Calculated properties

- tetragonal BaCaMg$_2$ in P4/mmm: r2SCAN mean atoms-in-molecules (AIM) charge on Ba 0.89 e, mean atoms-in-molecules (AIM) charge on Ca 1.19 e, mean atoms-in-molecules (AIM) charge on Mg -1.04 e
- monoclinic La$_{11}$Co$_4$In$_9$ in P2/m: r2SCAN mean atoms-in-molecules (AIM) charge on La 1.18 e, mean atoms-in-molecules (AIM) charge on Co -0.99 e, mean atoms-in-molecules (AIM) charge on In -1.01 e
- orthorhombic KTlCuCl$_3$ in Cmcm: r2SCAN+rVV10 mean atoms-in-molecules (AIM) charge on K 0.86 e, mean atoms-in-molecules (AIM) charge on Tl 0.69 e, mean atoms-in-molecules (AIM) charge on Cu 0.63 e, mean atoms-in-molecules (AIM) charge on Cl -0.73 e
- orthorhombic RuRh$_2$Al$_8$ in Immm: r2SCAN mean atoms-in-molecules (AIM) charge on Ru -3.46 e, mean atoms-in-molecules (AIM) charge on Rh -4.31 e, mean atoms-in-molecules (AIM) charge on Al 1.51 e
- monoclinic LiV$_3$O(PO$_4$)$_3$ in P2$_1$/m: r2SCAN+U mean atoms-in-molecules (AIM) charge on Li 0.93 e, mean atoms-in-molecules (AIM) charge on V 2.12 e, mean atoms-in-molecules (AIM) charge on P 3.89 e, mean atoms-in-molecules (AIM) charge on O -1.46 e
- monoclinic TaNb$_6$Mo$_2$ in C2/m: r2SCAN mean atoms-in-molecules (AIM) charge on Ta 0.23 e, mean atoms-in-molecules (AIM) charge on Nb 0.19 e, mean atoms-in-molecules (AIM) charge on Mo -0.70 e
- monoclinic CsBr$_4$ in P2$_1$/c: r2SCAN+rVV10 mean atoms-in-molecules (AIM) charge on Cs 0.85 e, mean atoms-in-molecules (AIM) charge on Br -0.21 e
- triclinic Sn(AsO$_4$)(OH) in P$\bar{1}$: r2SCAN mean atoms-in-molecules (AIM) charge on Sn 2.69 e, mean atoms-in-molecules (AIM) charge on H 0.64 e, mean atoms-in-molecules (AIM) charge on As 2.89 e, mean atoms-in-molecules (AIM) charge on O -1.25 e
- O3-NaCoO2 in R-3m: r2SCAN+U mean atoms-in-molecules (AIM) charge on Na 0.86 e, mean atoms-in-molecules (AIM) charge on Co 1.47 e, mean atoms-in-molecules (AIM) charge on O -1.17 e
- KZr2(PO4)3 in R-3c: r2SCAN mean atoms-in-molecules (AIM) charge on K 0.90 e, mean atoms-in-molecules (AIM) charge on Zr 2.83 e, mean atoms-in-molecules (AIM) charge on P 3.91 e, mean atoms-in-molecules (AIM) charge on O -1.52 e
- monoclinic C$_7$H$_5$BiMoO$_2$ in C2/c: r2SCAN+rVV10 mean atoms-in-molecules (AIM) charge on Mo 1.10 e, mean atoms-in-molecules (AIM) charge on H 0.10 e, mean atoms-in-molecules (AIM) charge on C 0.11 e, mean atoms-in-molecules (AIM) charge on Bi 0.09 e, mean atoms-in-molecules (AIM) charge on O -1.22 e
- monoclinic La$_8$CoRu$_2$ in C2/m: r2SCAN mean atoms-in-molecules (AIM) charge on La 0.70 e, mean atoms-in-molecules (AIM) charge on Co -1.63 e, mean atoms-in-molecules (AIM) charge on Ru -1.98 e